## the reaction Ru(PF3)5* → Ru(PF3)4* + PF3* on Ru(0001) precovered with 5.7 NH per nm², 1.59 nm² cell
rev-vdW-DF2 results
remark: this method missed its lab check on clean surfaces' barriers; only an estimate, as no saddle converged
activation barrier from the adsorbed reactant: 1.04 eV
energy of the transition state relative to the gas-phase reactant: 0.46 eV

## the reaction CH3CH2I* → CH3CHI* + H* on Mo(110) precovered with 3.6 PF3 per nm², 1.12 nm² cell
optB88-vdW//rev-vdW-DF2 results
remark: the same calculation in rev-vdW-DF2 missed its lab check on clean surfaces' barriers; the path may rise further; only an estimate, as no saddle converged; further bonds break past the saddle; the top lies below the separated reactants or products
activation barrier from the adsorbed reactant: 0.73 eV
reverse activation barrier from the separately adsorbed products: -1.05 eV

## reaction AlH2(dmap)* → AlH(dmap)* + H* on Al-terminated Ni2Al3(10-11), dmap: 1-dimethylamino-2-propoxide
RPBE//rev-vdW-DF2 results
activation barrier from the adsorbed reactant: 0.48 eV
energy of the transition state relative to the gas-phase reactant: -0.92 eV

## H atom transfer from adsorbed CHC to the Al-terminated NiAl(100) surface, leaving C2*
optB88-vdW//rev-vdW-DF2 results
remark: the same calculation in rev-vdW-DF2 missed its lab check
activation barrier from the adsorbed reactant: 1.17 eV

## reaction Co(Me-amd)2* → Co(CH3NC(CH2)NCH3)(Me-amd)* + H* on Si-terminated CoSi2(111) precovered with 6.1 Co per nm², 1.49 nm² cell, Me-amd: N,N'-dimethylacetamidinate
RPBE//rev-vdW-DF2 results
remark: the program warned about an electronic state
activation barrier from the adsorbed reactant: 0.73 eV
energy of the transition state relative to the gas-phase reactant: -0.49 eV

## HCOOH* dissociation to CHOH* and O* on Rh(111) with 1.9 preadsorbed methylcyclopentadienyl groups per nm², supercell area of 1.57 nm²
optB88-vdW//rev-vdW-DF2 results
remark: the same calculation in rev-vdW-DF2 missed its lab check on clean surfaces' barriers
activation barrier from the adsorbed reactant: 0.93 eV
reverse activation barrier from the separately adsorbed products: 0.80 eV
energy of the transition state relative to the gas-phase reactant: 0.23 eV

## the reaction AlH(CH3)2* → Al(CH3)2* + H* on Al/Rh-terminated RhAl(110) precovered with 5.9 Cl per nm², 1.01 nm² cell
RPBE//rev-vdW-DF2 results
remark: a bond is so stretched that an adsorbate may be little more than its pieces; the layer rearranges into a higher form than its reference, and a lower one may exist; it may split as it lands
activation barrier from the adsorbed reactant: 0.06 eV

## Ru(CO)4* → Ru(CO)3* + CO* on RuAl(100) with Al termination and a CH3CH(CH2)CH3 precoverage of 1.9 per nm², supercell area of 1.07 nm²
RPBE//rev-vdW-DF2 results
remark: an adsorbed state may be short-lived; it may split as it lands
activation barrier from the adsorbed reactant: 0.05 eV

## fragmentation of surface-bound Al(CH3CH(CH2)CH3)3F into Al(CH3CH(CH2)CH3)2F and CH3CH(CH2)CH3 adsorbates on the (110) face of IrAl with a mixed aluminum–iridium top layer
r2SCAN+rVV10//rev-vdW-DF2 results
remark: the same calculation in rev-vdW-DF2 missed its lab check; a bond is so stretched that an adsorbate may be little more than its pieces; the path may not begin at the reactant's pose; DFT didn't follow the whole path
activation barrier from the adsorbed reactant: 0.58 eV

## reaction Pt(CH3)3(Cp)* → Pt(CH2)(CH3)2(Cp)* + H* on Si-terminated PtSi(011) (axes b < a < c) precovered with 17.7 Pt per nm², supercell area of 1.58 nm²
RPBE//rev-vdW-DF2 results
remark: an adsorbed state may be short-lived; the barrier may be far too high, as the path may not begin at the reactant's lowest pose
activation barrier from the adsorbed reactant: 0.66 eV

## elementary step H2* → 2 H* on the Si-terminated (110) surface of Mo3Si bearing 8.9 preadsorbed Si per nm², supercell area of 1.35 nm²
optB88-vdW//rev-vdW-DF2 results
remark: the same calculation in rev-vdW-DF2 missed its lab check on clean surfaces' barriers; DFT didn't follow the whole path
activation barrier from the adsorbed reactant: 0.44 eV
reverse activation barrier from the separately adsorbed products: 1.15 eV
energy of the transition state relative to the gas-phase reactant: 0.35 eV

## the reaction CH2C(CH2)NH2* → CH2C(CH2)NH* + H* on Al/Cu-terminated η2-CuAl(001) (axes b < c < a)
rev-vdW-DF2 results
remark: this method missed its lab check
activation barrier from the adsorbed reactant: 1.08 eV